At the r2SCAN with HSE06 band edges level, the point defect Tb_Bi in VZn2BiO6 (P-1, #2) (at the chemical potential limit most favorable to the defect) shows a defect formation energy with EF halfway between the VBM and CBM of 1.10 eV.

According to r2SCAN with HSE06 band edges, the point defect Eu_Zn in SnZn2O4 (Cmmm, #65) (at the chemical potential limit most favorable to the defect) (remark: further charges may be stable) has a defect formation energy with EF halfway between the VBM and CBM of 0.10 eV.

According to r2SCAN with HSE06 band edges, the point defect Ga_Ti in TiSe2O6 (P2_1/c, #14) (at the chemical potential limit most favorable to the defect) has a defect formation energy with EF halfway between the VBM and CBM of 0.26 eV.

According to r2SCAN+rVV10 with HSE06 band edges, the point defect Eu_In in InZnAsTe (R3m, #160) (at the chemical potential limit most favorable to the defect) (remark: further charges may be stable) has a defect formation energy with EF halfway between the VBM and CBM of 2.34 eV.